First-principles data

* isolated Y adatom on Pd(100): transition-state theory on RPBE with PBEsol's prefactor (remark: the same calculation in r2SCAN+rVV10 missed its lab check on barriers; the program warned about an electronic state; the slab's magnetism may be an artefact; the prefactor is assumed, and may be tenfold off) rate per path of the adatom exchange mechanism with a surface-layer atom at 25 °C 2.2 s⁻¹, rate per path of the adatom exchange mechanism with a surface-layer atom at 100 °C 560 s⁻¹, rate per path of the adatom exchange mechanism with a surface-layer atom at 250 °C 320000 s⁻¹, rate per path of the adatom exchange mechanism with a surface-layer atom at 400 °C 1.1e+07 s⁻¹
* single W adatom on Mo(110) with Pb in a quarter of its top layer: transition-state theory on PBEsol with r2SCAN+rVV10's prefactor (remark: not checked against measurements; the adatom is metastable, as it's lower once it enters or rearranges the surface; the added element's arrangement is assumed; the prefactor is assumed, and may be tenfold off) rate per path of the adatom exchange mechanism with a surface-layer atom at 25 °C 2.5e-17 s⁻¹, rate per path of the adatom exchange mechanism with a surface-layer atom at 100 °C 1.8e-11 s⁻¹, rate per path of the adatom exchange mechanism with a surface-layer atom at 250 °C 8.1e-05 s⁻¹, rate per path of the adatom exchange mechanism with a surface-layer atom at 400 °C 0.40 s⁻¹
* isolated Ir adatom on Mg(0001): transition-state theory on r2SCAN+rVV10 (remark: this method missed its lab check on barriers; the adatom is metastable, as it's lower once it enters or rearranges the surface; the prefactor is assumed, and may be tenfold off) rate per path of the adatom exchange mechanism with a surface-layer atom at 25 °C 1.4e+11 s⁻¹, rate per path of the adatom exchange mechanism with a surface-layer atom at 100 °C 3.8e+11 s⁻¹
* a single Sn adatom on Pt(100): transition-state theory on RPBE with r2SCAN+rVV10's prefactor (remark: the same calculation in r2SCAN+rVV10 missed its lab check on barriers; the prefactor is assumed, and may be tenfold off) rate per path of the adatom exchange mechanism with a surface-layer atom at 25 °C 100 s⁻¹, rate per path of the adatom exchange mechanism with a surface-layer atom at 100 °C 13000 s⁻¹, rate per path of the adatom exchange mechanism with a surface-layer atom at 250 °C 3.1e+06 s⁻¹, rate per path of the adatom exchange mechanism with a surface-layer atom at 400 °C 6.5e+07 s⁻¹
* one Co atom adsorbed on two Rh monolayers grown pseudomorphically on Cu(111): transition-state theory on r2SCAN+rVV10 (remark: not checked against measurements; probably depends on the cell's size; the slab's magnetism may be an artefact; the added element's arrangement is assumed; the prefactor is assumed, and may be tenfold off) rate per path of the adatom exchange mechanism with a surface-layer atom at 25 °C 5.0 s⁻¹, rate per path of the adatom exchange mechanism with a surface-layer atom at 100 °C 1100 s⁻¹, rate per path of the adatom exchange mechanism with a surface-layer atom at 250 °C 560000 s⁻¹, rate per path of the adatom exchange mechanism with a surface-layer atom at 400 °C 1.7e+07 s⁻¹
* a single Pt adatom on Al(111) under 1.5% of biaxial compression: transition-state theory on RPBE with r2SCAN+rVV10's prefactor (remark: not checked against measurements; the prefactor is assumed, and may be tenfold off) rate per path of the adatom exchange mechanism with a surface-layer atom at 25 °C 8000 s⁻¹, rate per path of the adatom exchange mechanism with a surface-layer atom at 100 °C 410000 s⁻¹, rate per path of the adatom exchange mechanism with a surface-layer atom at 250 °C 3.6e+07 s⁻¹, rate per path of the adatom exchange mechanism with a surface-layer atom at 400 °C 4.3e+08 s⁻¹
* a single Al adatom on Ag(110): transition-state theory on r2SCAN+rVV10 (remark: this method missed its lab check on barriers; the prefactor is assumed, and may be tenfold off; only a scale, as the barrier is under 3 kT) rate per path of the adatom exchange mechanism with a surface-layer atom at 400 °C 1.6e+11 s⁻¹
* lone W atom adsorbed on Ti(0001) with both in-plane lattice constants expanded by 3%: transition-state theory on PBEsol (remark: not checked against measurements; functionals disagree on its spin; the prefactor is assumed, and may be tenfold off) rate per path of the adatom exchange mechanism with a surface-layer atom at 25 °C 1.5e+09 s⁻¹, rate per path of the adatom exchange mechanism with a surface-layer atom at 100 °C 1e+10 s⁻¹, rate per path of the adatom exchange mechanism with a surface-layer atom at 250 °C 9.5e+10 s⁻¹, rate per path of the adatom exchange mechanism with a surface-layer atom at 400 °C 3.5e+11 s⁻¹
* isolated Al adatom on Fe(100): transition-state theory on RPBE (remark: the same calculation in r2SCAN+rVV10 missed its lab check on barriers; the prefactor is assumed, and may be tenfold off) rate per path of the adatom exchange mechanism with a surface-layer atom at 25 °C 1200 s⁻¹, rate per path of the adatom exchange mechanism with a surface-layer atom at 100 °C 110000 s⁻¹, rate per path of the adatom exchange mechanism with a surface-layer atom at 250 °C 1.7e+07 s⁻¹, rate per path of the adatom exchange mechanism with a surface-layer atom at 400 °C 2.9e+08 s⁻¹
* isolated Pb adatom on Au(100): transition-state theory on PBEsol with r2SCAN+rVV10's prefactor (remark: the same calculation in r2SCAN+rVV10 missed its lab check on barriers; the prefactor is assumed, and may be tenfold off) rate per path of the adatom exchange mechanism with a surface-layer atom at 25 °C 28000 s⁻¹, rate per path of the adatom exchange mechanism with a surface-layer atom at 100 °C 990000 s⁻¹, rate per path of the adatom exchange mechanism with a surface-layer atom at 250 °C 5.8e+07 s⁻¹, rate per path of the adatom exchange mechanism with a surface-layer atom at 400 °C 5.5e+08 s⁻¹